Calculated properties

With ωB97M-V/C-PCM//B3LYP-D4, we obtain for H₃O⁺-promoted hydrolysis in water of the Ti-O bond in TiF₃-OSi(OH)₃, a cluster model of titanium silicate (hydrolysis in 1 M etchant with 3 extra explicit solvent waters) (remark: this method missed its lab check; the metal has fewer neighbors than in many solids, so may react far more easily than its film; the metal may hold too few waters; ωB97M-V's barriers on metals are below measured ones; forms with a further bridge, which can be much lower, were left out) a maximum Gibbs energy rise from the reactants or any minimum to a later transition state at 25 °C of 52.9 kJ mol⁻¹ and a log₁₀(k_TST/s⁻¹) per bond (25 °C, [etchant] = 1 M) of 3.5.